[r²SCAN on HSE06 geometries] diamond cubic Si, substitutional indium adjacent to nickel at an interstitial site, charge 0, spin 1/2, about Cs symmetry, nucleus: Si with 4 Si at 2.34 to 2.36 Å, 4.51 Å from the atom with the most spin, mean of 2 alike: net spin on the atom (in its Voronoi cell) = 0.020 electrons
[DD-PBE0 on HSE06 geometries] zinc-blende GaP (F-43m), Pt on Ga's site, charge +1, spin 1, about Cs symmetry, nucleus: Ga with 4 P at 2.35 to 2.38 Å, 3.86 Å from the atom with the most spin, mean of 2 alike (remark: the ground state is unsure): net spin on the atom (in its Voronoi cell) = 0.026 electrons
[PBEsol on HSE06 geometries] cubic Y2O3, germanium dopant on an yttrium site adjacent to a native oxygen interstitial, charge +2, spin 1/2, on the Y site with 6 O at a mean 2.28 Å, about C1 symmetry, nucleus: Y with 7 O at 2.23 to 2.54 Å, 2.26 Å from the atom with the most spin: net spin on the atom (in its Voronoi cell) = -0.009 electrons
[HSE06] zinc-blende SiGe (No. 216), zinc at an interstitial site, an ordered alloy, charge +1, spin 1/2, about Td symmetry, nucleus: Ge with 4 Si at 2.40 Å, 4.81 Å from the atom with the most spin, mean of 4 alike: net spin on the atom (in its Voronoi cell) = 0.000 electrons, net s spin on the atom (in its PAW sphere) = 0.001 electrons, net p spin on the atom (in its PAW sphere) = -0.001 electrons
[HSE06] orthorhombic HfO2 (No. 29), lanthanum dopant on a hafnium site adjacent to a silicon dopant on a hafnium site, charge 0, spin 1/2, about C1 symmetry, nucleus: Si with 4 O at 1.66 to 1.70 Å, part of the defect, 3.01 Å from the atom with the most spin (remark: a lower, rearranged state exists; the electron may be partly the host's own): net spin on the atom (in its Voronoi cell) = -0.003 electrons, net s spin on the atom (in its PAW sphere) = -0.001 electrons, net p spin on the atom (in its PAW sphere) = -0.003 electrons, net d spin on the atom (in its PAW sphere) = 0.001 electrons
[r²SCAN on HSE06 geometries] 4H-SiC (P63mc), vanadium (V, which isn't a vacancy) on Si's site next to a vacancy of Si, 4H polytype, charge -2, spin 1/2, on the hexagonal site of Si and the quasi-cubic site of Si, about C1 symmetry, nucleus: Si with 4 C at 1.83 to 1.91 Å, 1.83 Å from the atom with the most spin, the lower in isotropic coupling's size of 2 such (remark: the ground state is unsure): net spin on the atom (in its Voronoi cell) = 0.003 electrons
[PBEsol on HSE06 geometries] zinc-blende InP (F-43m), Se on P's site next to a vacancy of P, charge +1, spin 1/2, about C1 symmetry, nucleus: In with 4 P at 2.55 to 2.57 Å, 8.4 Å from the atom with the most spin (remark: this charge is never the stable one): net spin on the atom (in its Voronoi cell) = 0.017 electrons
[r²SCAN on HSE06 geometries] wurtzite AlN, cadmium dopant on an aluminum site, charge +1, spin 1, about C1 symmetry, nucleus: Cd with 4 N at 2.08 to 2.23 Å, part of the defect, 2.2 Å from the atom with the most spin: net spin on the atom (in its Voronoi cell) = 0.108 electrons
[HSE06] monoclinic ZrO2 (No. 14), niobium dopant on a zirconium site adjacent to hydrogen at an interstitial site, charge -1, spin 1/2, about C1 symmetry, nucleus: Zr with 7 O at 2.07 to 2.27 Å, 3.53 Å from the atom with the most spin: net spin on the atom (in its Voronoi cell) = 0.004 electrons, net s spin on the atom (in its PAW sphere) = 0.001 electrons, net d spin on the atom (in its PAW sphere) = 0.003 electrons
[HSE06] tetragonal HfSiO4 (No. 141), boron dopant on a silicon site adjacent to a fluorine dopant on an oxygen site, charge -1, spin 1/2, about Cs symmetry, nucleus: B with 3 O at 1.44 to 1.46 Å, part of the defect and with the most spin (remark: this charge is never the stable one): net spin on the atom (in its Voronoi cell) = 0.409 electrons, net s spin on the atom (in its PAW sphere) = 0.041 electrons, net p spin on the atom (in its PAW sphere) = 0.180 electrons
[r²SCAN on HSE06 geometries] ZrHfO4 (No. 7), manganese dopant on a hafnium site, polar orthorhombic phase, Hf and Zr in alternate (001) planes, charge -1, spin 2, about C1 symmetry, nucleus: Hf with 7 O at 2.04 to 2.28 Å, 3.69 Å from the atom with the most spin, mean of 2 alike: net spin on the atom (in its Voronoi cell) = 0.003 electrons
[PBEsol on HSE06 geometries] hexagonal La2O3 (No. 164), vacant oxygen site adjacent to hydrogen at an interstitial site, charge -3, spin 1, on the O site with 4 La at a mean 2.39 Å, about C3v symmetry, nucleus: La with 6 O at 2.41 to 2.87 Å, 3.71 Å from the atom with the most spin (remark: not fully relaxed): net spin on the atom (in its Voronoi cell) = 0.156 electrons
[DD-PBE0 on HSE06 geometries] alpha-Al2O3 (No. 167), iridium dopant on an aluminum site, charge -3, spin 1/2, about C1 symmetry, nucleus: Ir with 3 O at 1.98 to 2.25 Å, part of the defect and with the most spin (remark: this charge is never the stable one): net spin on the atom (in its Voronoi cell) = 0.705 electrons
[PBEsol on HSE06 geometries] rutile SnO2 (P42/mnm), Ta on Sn's site next to Zn on Sn's site, charge +1, spin 1, about C1 symmetry, nucleus: Sn with 6 O at 2.01 to 2.15 Å, 2.15 Å from the atom with the most spin, mean of 2 alike (remark: not a gapped ground state in this method): net spin on the atom (in its Voronoi cell) = -0.006 electrons
[PBEsol on HSE06 geometries] tetragonal TiSrO3 (No. 140), cadmium dopant on a titanium site, charge -1, spin 1/2, about C1 symmetry, nucleus: Cd with 6 O at 2.14 to 2.22 Å, part of the defect, 4.38 Å from the atom with the most spin (remark: this charge is never the stable one; some of the distortion may be the host's own): net spin on the atom (in its Voronoi cell) = 0.044 electrons
[HSE06] rutile (TiO2), tantalum dopant on a titanium site, charge 0, spin 1/2, about C2v symmetry, nucleus: Ti with 6 O at 1.92 to 2.00 Å, 3.56 Å from the atom with the most spin, mean of 2 alike (remark: the defect's images may have set the spin's place): net spin on the atom (in its Voronoi cell) = 0.016 electrons, net s spin on the atom (in its PAW sphere) = 0.001 electrons, net p spin on the atom (in its PAW sphere) = 0.001 electrons, net d spin on the atom (in its PAW sphere) = 0.016 electrons
[HSE06] zircon (ZrSiO4), phosphorus dopant on a silicon site adjacent to a vacant silicon site, charge 0, spin 1/2, about Cs symmetry, nucleus: Si with 4 O at 1.62 to 1.64 Å, 3.38 Å from the atom with the most spin: net spin on the atom (in its Voronoi cell) = 0.000 electrons
[PBEsol on HSE06 geometries] wurtzite GaN (P63mc), Be on Ga's site next to In on Ga's site, charge 0, spin 1/2, about C1 symmetry, nucleus: In with 4 N at 2.10 to 2.12 Å, part of the defect, 3.82 Å from the atom with the most spin: net spin on the atom (in its Voronoi cell) = 0.000 electrons
[DD-PBE0 on HSE06 geometries] quartz (SiO2) (No. 154), carbon dopant on a silicon site adjacent to a hafnium dopant on a silicon site, charge +1, spin 1/2, about C1 symmetry, nucleus: Si with 4 O at 1.59 to 1.68 Å, 1.68 Å from the atom with the most spin: net spin on the atom (in its Voronoi cell) = -0.006 electrons
[HSE06] diamond-cubic Ge (Fd-3m), C on Ge's site next to S on Ge's site, at the measured lattice, charge +1, spin 1/2, about C3v symmetry, nucleus: Ge with 4 Ge at 2.44 to 2.50 Å, 3.9 Å from the atom with the most spin, mean of 6 alike: net spin on the atom (in its Voronoi cell) = 0.008 electrons, net s spin on the atom (in its PAW sphere) = 0.001 electrons, net p spin on the atom (in its PAW sphere) = 0.004 electrons
[r²SCAN on HSE06 geometries] diamond (C), substitutional magnesium adjacent to a single vacancy, charge -3, spin 1/2, about Ci symmetry, nucleus: C with 4 C at 1.53 to 1.55 Å, 2.42 Å from the atom with the most spin, mean of 2 alike: net spin on the atom (in its Voronoi cell) = 0.015 electrons
[r²SCAN on HSE06 geometries] cubic GaAs, oxygen dopant on an arsenic site adjacent to a silicon dopant on an arsenic site, charge -1, spin 1/2, about C1 symmetry, nucleus: Ga with 4 As at 2.45 to 2.46 Å, 4.05 Å from the atom with the most spin, the higher in isotropic coupling's size of 2 such (remark: this charge is never the stable one): net spin on the atom (in its Voronoi cell) = 0.027 electrons
[HSE06] sinoite (Si2N2O), vanadium dopant on a silicon site, charge -2, spin 3/2, about C1 symmetry, nucleus: V with 1 O at 1.92 Å and 3 N at 2.04 to 2.05 Å, part of the defect and with the most spin: net spin on the atom (in its Voronoi cell) = 2.621 electrons, net s spin on the atom (in its PAW sphere) = 0.018 electrons, net p spin on the atom (in its PAW sphere) = 0.028 electrons, net d spin on the atom (in its PAW sphere) = 2.498 electrons
[PBEsol on HSE06 geometries] MgO (Fm-3m), Zn on Mg's site, charge +1, spin 1/2, about D2h symmetry, nucleus: Zn with 6 O at 2.02 to 2.13 Å, part of the defect, 2.02 Å from the atom with the most spin (remark: not a gapped ground state in this method): net spin on the atom (in its Voronoi cell) = 0.114 electrons